Calculated properties

* (100) tetragonal BaPtGa3 surface (space group I4mm, tetragonal), t_film = 13.4 Å: GGA-PBEsol specific surface energy 0.9 J/m^2
* rhombohedral Ti5Mo2C7 (space group R-3m, rhombohedral): DFT-LDA DOS near EF (about ±0.4 eV) 0.292 states/eV per atom
* monoclinic KRb5Br6 (space group Cm, monoclinic): GGA-PBEsol calculated bandgap 4.1 eV
* trigonal ZrNb2CN2 (space group P-3m1, trigonal), Hf replacing Zr (HfZr), 1 out of 4: r²SCAN unit-cell parameter a 3.176 angstrom, unit-cell parameter c 7.780 angstrom, average of the 6 shortest interatomic distances from the doping site 2.221 angstrom, atomic volume change ΔΩ/Ω0 -0.234 %